PBE+D4 run on BiSbS2I2 (space group Pmn21), sheet, 1 layer finished: ionization energy = 5.55 eV
DFT-PBE run on CsF₆SnTl (space group P3m1, No. 156) finished: volume = 21.6 Å³ per atom